Computed values

monoclinic La4AgAuCu2Se8 (space group P2) by DFT-HSE06 (remark: doubtful: it includes the strain energy of another functional's geometry) -> alloy formation enthalpy from the Pma2 parent compounds La2AuCuSe4 and La2AgCuSe4 0.166 meV atom⁻¹